formula  symmetry  system  theory  remark  energy relative to the ordered Pm structure [meV/atom]
La2 Na1 S1 Se3 Tl1  P1, triclinic  -  GGA-PBEsol  -  2.999
Ni1 Pd1 Pt2 Zr4  P1, triclinic  P1 site ordering, fraction of unlike pairs = 67%  BEEF-vdW  doubtful: it includes the strain energy of another functional's geometry  -2.271
ordered LiCNSe0.5S0.5  P1, triclinic  P1 site ordering, fraction of unlike pairs = 56%  DFT-LDA  doubtful: it includes the strain energy of another functional's geometry  -0.300
ordered ZnS0.5Se0.5  Pmn21, orthorhombic  -  PET-OMat-S (machine-learned potential)  -  -1.894
Ti3MoCo2Si2Ge  Amm2  -  MACE-MPA-0 (machine-learned potential)  -  29.80
ordered Ba0.5Sr0.5HBr2  P1, triclinic  P1 site ordering, fraction of unlike pairs = 67%  PBE0  doubtful: it includes the strain energy of another functional's geometry  1.500
ordered Mg0.5Zn0.25Hg0.25Te  Aem2, orthorhombic  -  HSE  -  0.436
ordered In0.75Ga0.25Te0.25Se0.5S0.25  Cm, monoclinic  Cm site ordering, fraction of unlike pairs = 0%  PET-OMAD-S (machine-learned potential)  doubtful: it includes the strain energy of another functional's geometry  11.11
ordered GaTe0.25Se0.75  Cm, monoclinic  -  PBEsol+D3  doubtful: it includes the strain energy of another functional's geometry  -0.799
Co3 Ni4 Ru1 Si4  P-1, triclinic  -  GGA-PBEsol  -  -1.576
Co1 Fe5 Ge1 Mn1  Cm, monoclinic  -  r²SCAN  doubtful  29.08
ordered MoSe1.5Te0.5  P-1, triclinic  P-1 site ordering, fraction of unlike pairs = 46%  BEEF-vdW  doubtful: it includes the strain energy of another functional's geometry  35.76
Au2 In1 Sb1  P21/m, monoclinic  P21/m site ordering, fraction of unlike pairs = 60%  r²SCAN  doubtful  5.064
Ag3 Nb1 Pd1 Pt1  C2/m, monoclinic  -  DFT-LDA  doubtful: it includes the strain energy of another functional's geometry  10.64
In3GaAl2Sb6  Cm  Cm order with 50% unlike pairs  PET-MAD-S 1.6 (machine-learned potential)  -  0.334
ordered In0.25Al0.5Ga0.25P0.75Sb0.25  Imm2, orthorhombic  -  HSE  -  -1.550
ordered PtS1.5Te0.5  P-1, triclinic  -  DFT-LDA  doubtful: it includes the strain energy of another functional's geometry  8.705